DFT results

Compound & Case & Theory & Remark & Result \\
\hline
(307)[010] symmetric tilt grain boundary in C11b MoSi$_2$ & - & LAK + Landauer transport & the same calculation in r2SCAN missed its lab check on pure metals' clean boundaries; sensitive to the cell, as the crystal has few channels & specific resistance 11.6 fΩ m²; mean electron reflection probability 58.4 %; Landauer conductance per area 0.05025 ×10¹⁵ S/m² \\
IrAl(110) (CsCl-type) / TiN(111) (rock-salt, 7 atomic layers, Ti-terminated) / IrAl(110) (CsCl-type) stack & bottom layer first, near-coincidence cell with 6, 10 and 6 surface unit cells, strain no more than 1.3%, twist angles between neighbouring crystals' close-packed directions θ$_1$ = 19°, θ$_2$ = 19° & PBEsol + SOC + Landauer transport & the same calculation in r2SCAN missed its lab check on sharp joins of pure metals; an idealized interface & specific resistance 12.8 fΩ m²; mean electron reflection probability 79.6 %; Landauer conductance per area 0.06214 ×10¹⁵ S/m² \\
asymmetric 52.2° grain boundary (3 -4 0)/(2 -11 10) (Σ75) in bcc W & - & PBEsol + SOC + Landauer transport & the same calculation in r2SCAN missed its lab check & specific resistance 1.70 fΩ m²; mean electron reflection probability (incident from the (3 -4 0) grain) 56.6 %; mean electron reflection probability (incident from the (2 -11 10) grain) 56.3 %; Landauer conductance per area 0.3313 ×10¹⁵ S/m² \\
fcc Au Σ11[1$\bar{1}$0](113) STGB & - & PBEsol + Landauer transport & the same calculation in r2SCAN missed its lab check & specific resistance 0.0727 fΩ m²; mean electron reflection probability 5.99 %; Landauer conductance per area 0.8243 ×10¹⁵ S/m² \\